We ran rev-vdW-DF2//r2SCAN+rVV10 on MoCl5 adsorbed on a full inhibitor layer of (3-aminopropyl)triethoxysilane (bound by APTES + H* → SiC7H18NO2* + C2H6O; 1.4 per nm²), less one molecule per cell, on amorphous SiO2 with 4.1 OH per 100 Å² of surface (1.45 nm² surface unit cell) (remark: not checked against measurements; one patch of a glass that a learned potential made; the slab has a lower form) and found that its adsorption energy of the intact molecule, negative when bound is -1.26 eV.